Formula & Case & Theory & Remark & Adsorption energy E_ads of the reactant (negative = exothermic) [eV] & Reaction energy from separated reactants to separated products [eV] & pre-desorption reaction energy E_rxn (vs. separated reactants) [eV] & Energy cost of releasing the product molecule from the surface into the gas phase [eV] \\
\hline
SiO2(101) (α-cristobalite, 4.9 single silanols/nm²) & reaction O-Si(OEt)3* + H2 → O-SiH(OEt)2* + EtOH (co-reactant's ligand exchange; following O-H* + Si(OEt)4 → O-Si(OEt)3* + EtOH; the grafted Si is bonded to one O of the surface), 1.63 nm² supercell & HSE06-D3(BJ)//r2SCAN+rVV10 & not checked against measurements & -0.07 & 1.20 & 0.68 & 0.52 \\